r2SCAN predicts that the beryllium zinc telluride BeZnTe2 (Pmn21, orthorhombic) (+2.4% uniaxial strain parallel to [001]) has an energy relative to the unstrained cell of 2.773 meV/atom and a uniaxial stress, positive in tension of 1.482 GPa.
EAM (force field) gives D022 TaAl3 (ε_biax = -1% in the (001) plane) an energy relative to the unstrained cell of 1.375 meV/atom and a mean in-plane stress, positive in tension of -1.372 GPa.
PET-MAD-S 1.6 (machine-learned potential) predicts that In2Ga3P4Sb (R3m, rhombohedral) (ε_biax = +0.8% in the (0001) plane) has an energy relative to the unstrained cell of 1.252 meV/atom and a mean in-plane stress, positive in tension of 1.052 GPa.
PBEsol predicts that the magnesium zinc lead arsenide MgZnPb2As4 (I-4, tetragonal) (+1.2% uniaxial strain parallel to [100]) has an energy relative to the unstrained cell of 0.406 meV/atom and a uniaxial stress, positive in tension of 0.398 GPa.